Computed values

Calculations on solid Mn(C5H4I)(CO)3 (C5H4I has SMILES Ic1cc[cH-]c1) (molecular crystal, space group P212121, 4 formula units per primitive cell) with rev-vdW-DF2 (remark: this method missed its lab check on differences between like compounds; this functional's sublimation energies depend on the pseudopotentials) yield a sublimation energy at 0 K without ZPE of 93.7 kJ mol⁻¹, a solid-to-gas enthalpy change at 298 K of 88.5 kJ mol⁻¹, a cohesive energy of the crystal relative to unrelaxed molecules of 97.3 kJ mol⁻¹ and a single-molecule energy change on optimisation in vacuo from the solid-state geometry of -3.7 kJ mol⁻¹. Calculations on the sublimation Mg4(OiPr)4(Me)4(s) → Mg4(OiPr)4(Me)4(g) (molecular crystal, space group P2/c, 2 formula units per primitive cell) with r2SCAN+rVV10//rev-vdW-DF2 (remark: the same calculation in rev-vdW-DF2 missed its lab check on differences between like compounds) yield a sublimation energy at 0 K without ZPE of 144.6 kJ mol⁻¹ and a solid-to-gas enthalpy change at 298 K of 142.1 kJ mol⁻¹. Calculations on solid Cr(C7H9O2)3 (C7H9O2 has SMILES CC(=O)C1=C([O-])CCC1) (molecular crystal, space group P21/c, 4 formula units per primitive cell, hypothetical packing copied from the Al analogue) with r2SCAN-D4//rev-vdW-DF2 (remark: the same calculation in rev-vdW-DF2 missed its lab check on differences between like compounds) yield a sublimation energy at 0 K without ZPE of 175.1 kJ mol⁻¹, an estimated sublimation enthalpy ΔH$_{sub}$ at 298 K (static ΔE$_{sub}$ − 2RT) of 170.2 kJ mol⁻¹ and a D4 term of the sublimation energy excluding zero-point and thermal effects of 107.3 kJ mol⁻¹.